Simulation summary

compound & case & theory & remark & principal ⁷⁵As hyperfine value (smallest in size) [MHz] & principal ⁷⁵As hyperfine value (middle in size) [MHz] & principal ⁷⁵As hyperfine value (largest in size) [MHz] \\
\hline
zinc-blende GaAs & N-Sn pair (NAs–SnGa), charge 0, spin 1/2, about C3v symmetry, nucleus: As with 4 Ga at 2.46 Å, 8.27 Å from the atom with the most spin, mean of 3 alike & HSE06 & the isotropic part lacks core polarization; in a test radical the isotropic part was over 25% off the all-electron value & 49.9 & 51.2 & 65.3 \\